DFT results

When Mg on Ga's site next to interstitial F in wurtzite GaN (space group P63mc) (charge -1, spin 1/2, about Cs symmetry, nucleus: Ga with 4 N at 1.95 to 1.96 Å, 1.95 Å from the atom with the most spin, mean of 2 alike) is calculated with HSE06, the ⁶⁹Ga quadrupole coupling constant is 18.6 MHz, the quadrupolar asymmetry parameter ηQ is 0.62, the N↑ − N↓ in the atom's Voronoi cell is -0.007 electrons, the Ns↑ − Ns↓ in the atom's PAW sphere is -0.004 electrons, the p-orbital spin population in the atom's PAW sphere is -0.010 electrons and the atomic d spin population ρd (PAW sphere) is 0.004 electrons.
When substitutional hafnium (Hf_Ga) near the interface in an amorphous HfO2-on-InGa3Zn2O8 stack, both layers amorphous (2.8 Å into the amorphous InGa3Zn2O8 from interface 1, at a site bonded to 4 O, Fermi level at the VBM of amorphous InGa3Zn2O8, against hcp Hf and α-Ga) is calculated with HSE06 (remark: one site in one model; includes a wider rearrangement of the stack; not converged with the cell's size; a hybrid's energy for a metal is a doubtful reference; not checked against measurements), the defect formation energy in charge state +1 is -6.64 eV.
We ran r2SCAN+rVV10 on the band of the symmetric C-H stretch of CH3 bonded to Si (3 modes per cell) at the reacting site after the step Hf-O-H* + SiMe3(NMe2) → Hf-O-SiMe3* + HNMe2 (earlier: HfCl4 binds at O-H and loses Cl as HCl, then H2O replaces the grafted group's Cl with OH, releasing HCl (three times)) on α-cristobalite SiO2(101) with 4.9 single silanols per nm² (1.6 nm² cell) (remark: such values missed their lab check in r2SCAN+rVV10; the product may have lower forms) and found that its intensity-weighted mean harmonic frequency is 3012 cm⁻¹, its anharmonic wavenumber ν̃_anh (Morse approximation) is 2885 cm⁻¹ and its harmonic band position after H → D exchange is 2164 cm⁻¹.
When an O atom (bonded to 2 In and 1 Ga; 2.84 Å from the defect) at an O vacancy holding two H (charge +2; as one H on metal and a hydroxyl; the missing O was bonded to 2 In and 1 Ga; nearest metals Ga at 1.9 Å, In at 2.3 Å, In at 2.4 Å, In at 3.4 Å and Ga at 3.5 Å) in amorphous oxide of In and Ga in the atomic ratio 1:2 is calculated with LAK on r2SCAN geometries (remark: such values missed their lab check; a learned potential made the glass; includes a lasting rearrangement of the glass), the ¹⁷O NMR quadrupolar coupling parameter C_Q is 5.25 MHz.
We ran r2SCAN on a Ga atom (bonded to 4 O; 3.62 Å from the defect) at an O vacancy holding one H (charge +1; as H on metal; the missing O was bonded to 2 Ga and 1 Zn; nearest metals Ga at 1.6 Å, Zn at 2.3 Å, Ga at 2.8 Å, Ga at 2.8 Å and Ga at 3.2 Å) in amorphous Ga-Zn oxide (Ga:Zn = 5:1) (remark: not checked against measurements; a learned potential made the glass; without the cell's charged background, about 0.2 eV higher per unit of positive charge; with the core hole its sign may differ) and found that its initial-state ΔBE(Ga 1s) vs. the Ga mean in the defect-free film is 0.23 eV and its Ga 1s binding energy shift in the initial-state approximation, relative to the same atom without the defect is 0.04 eV.
We ran HSE06 on substitutional Ir on the Si site (Ir_{Si}) in β-Si3N4 (charge -2, spin 1/2, about C1 symmetry, nucleus: Si with 4 N at 1.66 to 1.78 Å, 2.78 Å from the atom with the most spin) (remark: the ground state is unsure; the isotropic part lacks core polarization) and found that its Fermi-contact hyperfine coupling a for silicon-29 is 8.88 MHz and its silicon-29 dipolar hyperfine coupling constant (A∥ − A_iso)/2 is -1.73 MHz.
We ran r2SCAN on HSE06 geometries on Be on Hf's site in monoclinic HfO2 (space group P21/c) (charge -1, spin 1/2, about C1 symmetry, nucleus: O with 3 Hf at 2.05 to 2.10 Å, 2.83 Å from the atom with the most spin) (remark: this charge is never the stable one) and found that its quadrupolar coupling constant χ of oxygen-17 is 0.90 MHz and its N↑ − N↓ in the atom's Voronoi cell is 0.017 electrons.
We ran harmonic transition-state theory on r2SCAN+rVV10//rev-vdW-DF2 on 1,3-cyclohexadiene dissociation (C6H8* → cyclo-CH2CHCHCHCHCH* + H*) on Pt(111) (chd: 1,3-cyclohexadiene) (remark: the same calculation in rev-vdW-DF2 missed its lab check on barriers) and found that its log10 of the rate constant of the forward reaction in s⁻¹ at 200 °C is 7.7, its log10 of the rate constant of the forward reaction in s⁻¹ at 300 °C is 8.7, its log10 of the rate constant of the forward reaction in s⁻¹ at 400 °C is 9.3, its 300 °C reverse rate constant per site at unit coverages, log10(k/s⁻¹) is 3.5 and its log10 γ at 300 °C, γ = reaction probability per gas-surface collision is 0.0.
We ran RPBE on rescaled r2SCAN geometries on Cl trapped at a vacancy of Ta in TaB2 (space group P6/mmm, #191) (Cl next to 10 B and 2 Ta, including the vacancy's formation, Cl taken from Cl2 gas, removed Ta referred to the pure element) (remark: not checked against measurements; the real crystal is probably full of vacancies, unlike this ideal one) and found that its heat of solution without zero-point correction is 6.83 eV and its solution energy including r2SCAN zero-point energy is 6.87 eV.
We ran DD-PBE0 on HSE06 geometries on Ag on Zn's site next to In on Zn's site in wurtzite ZnO (space group P63mc) (charge +1, spin 1/2, about C1 symmetry, nucleus: O with 3 Zn at 1.97 to 1.98 Å and 1 Ag at 2.19 Å, 2.19 Å from the atom with the most spin) and found that its Fermi contact hyperfine coupling a_iso of ¹⁷O is -44.2 MHz, its ¹⁷O anisotropic HFCC A_aniso (A∥ = A_iso + 2A_aniso) is -30.3 MHz, its quadrupolar coupling constant χ of oxygen-17 is -3.00 MHz and its N↑ − N↓ in the atom's Voronoi cell is 0.180 electrons.
When substitutional Fe on the Ti site (Fe_{Ti}) in Ti2AlC (space group P63/mmc, #194) is calculated with PBEsol on r2SCAN geometries (remark: not checked against measurements), the solution energy of Fe relative to bulk Fe and bulk Ti is 1.84 eV.
We ran r2SCAN-D4/SMD//B3LYP-D4 on the aqueous cleavage of the Si-O bond of Si(OH)3-OH by water (helped by H2PO4⁻) (3 further explicit waters, etchant at 1 mol/L, associative path) (remark: this method missed its lab check; in ωB97M-V/SMD it lies below a neighboring minimum, so is no barrier from that side) and found that its Gibbs energy of activation for TS1 measured from the separated reactants (Si-O formation and H transfer, 25 °C) is 44.8 kJ/mol.
When an In atom (bonded to 5 O; to 6 O without the defect; 2.39 Å from the defect) at an O vacancy holding one H (charge +1; as H on metal; the missing O was bonded to 2 In and 2 Zn; nearest metals Zn at 2.0 Å, In at 2.2 Å, Zn at 2.3 Å, In at 2.4 Å and In at 2.8 Å) in amorphous oxide of In and Zn in the atomic ratio 1:5 is calculated with LAK on r2SCAN geometries (remark: such values missed their lab check, which had only other elements; a learned potential made the glass), the ¹¹⁵In quadrupole coupling C_Q (eQV_zz/h) is 159 MHz.
We ran rev-vdW-DF2 on Cl/TaSi2(10-12) (adatom, Si-terminated surface, preadsorbed F at 15.7 nm⁻²) (1.53 nm² cell) (remark: this method missed its lab check on clean surfaces; the surface itself rearranges; the layer rearranges into a lower form than its reference; the search may have missed a lower arrangement of the layer; may include a further rebuilding of the surface) and found that its ΔE_ads (negative for stable adsorption) is -2.61 eV and its shift in adsorption energy vs. the clean surface (positive if weaker) is 1.02 eV.
We ran r2SCAN on substitutional In on the Ir site (In_{Ir}) in IrO2 (space group P42/mnm, #136) (remark: not checked against measurements) and found that its solution energy of In relative to bulk In and bulk Ir is -1.47 eV.
When WF6 adsorbed on the hydroxylated (0001) surface of α-Al2O3 carrying 5.1 terminal and 5.1 bridging OH per nm² (coverage 0.73 per nm², intact) is calculated with r2SCAN+rVV10 (remark: at best metastable, as a reacted form is lower in r2SCAN+rVV10), the deformation energy of the surface is 1.42 eV, the E_def(adsorbate) is 2.18 eV, the adsorbate-surface interaction energy relative to the deformed fragments is -4.73 eV and the Ec^nl contribution to E_ads is -0.36 eV.